Simulation summary

Calculations on the (Sc(Hf) + In(Hf)) complex in monoclinic hafnium oxide [P21/c] with PBE0 (remark: the host may rearrange around In_Hf–Sc_Hf(+1)) yield a (+1/0) charge transition level above the VBM of 0.75 eV. Calculations on the Si(i) defect in CN4Si2 [Aea2] with HSE yield a (−1/−2) charge transition level above the VBM of 4.55 eV and a (−1/−2) charge transition level below the CBM of 1.25 eV. With HSE, we obtain for the F(O) defect in Bi2Ge3O9 [P63/m] (site 12i at 0.08 0.65 0.6) a (+1/−1) charge transition level above the VBM of 3.08 eV and a (+1/−1) charge transition level below the CBM of 1.45 eV. With r²SCAN with HSE06 band edges, we obtain for the F(S) defect in MgS2Zn [Pmc21] (site 2b at 0.5 0.34 0.87) (remark: further charges may be stable) a (+1/−1) charge transition level above the VBM of 2.98 eV and a (+1/−1) charge transition level below the CBM of 0.90 eV. With r²SCAN with HSE06 band edges, we obtain for the Sr(Ag) defect in AgAlSSe [Cc] a (+1/0) charge transition level above the VBM of 2.64 eV and a (+1/0) charge transition level below the CBM of 0.04 eV. Calculations on Hf on Zr's site next to interstitial H in monoclinic ZrO2 [P21/c] with r²SCAN yield a (+1/−1) charge transition level above the VBM of 3.23 eV. With HSE, we obtain for the V(N) defect in Ba5N6Si2 [P212121] (site 4a at 0.16 0.74 0.71) (remark: further charges may be stable) a (+3/+2) charge transition level above the VBM of 0.85 eV, a (+3/+2) charge transition level below the CBM of 1.63 eV, a (+2/+1) charge transition level above the VBM of 1.14 eV and a (+2/+1) charge transition level below the CBM of 1.33 eV. With HSE, we obtain for the Li(Cd) defect in CdMg6O8Zn [P4/mmm] a (0/−1) charge transition level above the VBM of 0.04 eV and a (0/−1) charge transition level below the CBM of 2.92 eV. Calculations on the V(Ge) defect in CuGeS7Y3 [P63] with r²SCAN with HSE06 band edges (remark: further charges may be stable) yield a (+2/+1) charge transition level above the VBM of 1.03 eV, a (+2/+1) charge transition level below the CBM of 1.83 eV, a (+1/0) charge transition level above the VBM of 1.15 eV, a (+1/0) charge transition level below the CBM of 1.71 eV, a (0/−2) charge transition level above the VBM of 1.23 eV and a (0/−2) charge transition level below the CBM of 1.63 eV. Calculations on the P(i) defect in As3In4P [Pmm2] with HSE yield a (+1/0) charge transition level above the VBM of 0.64 eV and a (+1/0) charge transition level below the CBM of 0.00 eV. With r²SCAN+rVV10 with HSE06 band edges, we obtain for the Mg(Tb) defect in Rb2ScTbTe4 [P2/m] (remark: further charges may be stable; 4f levels left out) a (0/−1) charge transition level above the VBM of 0.12 eV and a (0/−1) charge transition level below the CBM of 1.60 eV. Calculations on the V(Ga) defect in beta-gallium selenide [P63/mmc] with HSE (remark: further charges may be stable) yield a (0/−1) charge transition level above the VBM of 0.06 eV, a (0/−1) charge transition level below the CBM of 1.82 eV, a (−1/−3) charge transition level above the VBM of 1.86 eV and a (−1/−3) charge transition level below the CBM of 0.02 eV.